First-principles data

amorphous InGaZnO_x (In/Ga/Zn molar ratio 2/3/1), Ga atom (with a share of the trapped electrons; neighbours O at 1.86, 1.90 and 1.96 Å; nearest metal In at 2.72 Å; 3.88 Å from the defect) at interstitial H (charge -1; as a hydroxyl; nearest metals Zn at 2.4 Å, In at 2.5 Å, In at 2.5 Å, In at 2.6 Å and In at 2.9 Å)
functional: DFT-r2SCAN
remark: a learned potential made the glass; metals trap two of the electrons, and in HSE06 such forms are almost never as stable as charge +1; includes a lasting rearrangement of the glass
gain of s electrons in the atom's sphere (relative to the same atom without the defect): 0.10

aqueous cleavage of the In-O bond of In(OH)2(H2O)-OSn(OH)3 (a cluster model of an oxide of In, Ga, Zn or Sn, such as IGZO or ITO) by water, 3 further explicit waters, in pure water, hydrolysis
functional: LC-ωPBE-D3(BJ)/SMD//B3LYP-D4
remark: this method missed its lab check; includes the metal's uptake of water; the metal may hold too few waters; forms with a further bridge, which can be much lower, were left out
Gibbs energy of the reactant complex relative to the separated reactants (25 °C): -73.8 kJ/mol
Gibbs energy of the transition state relative to the separated reactants (In-O breaks, 25 °C): -38.1 kJ/mol
Gibbs energy of the product complex relative to the separated reactants (25 °C): -43.0 kJ/mol